formula & case & functional & remark & isotropic ¹⁴N hyperfine coupling a [MHz] & axial ¹⁴N hyperfine coupling b (A∥ = a + 2b) [MHz] \\
\hline
β-N$_4$Si$_3$ & B-on-Si substitution neighboring an interstitial H atom, charge -1, spin 1/2, about C1 symmetry, nucleus: N with 3 Si at 1.73 to 1.74 Å, 2.5 Å from the atom with the most spin & r²SCAN on HSE06 geometries & this charge is never the stable one; in a test radical the isotropic part was over 25% off the all-electron value & 5.16 & 2.45 \\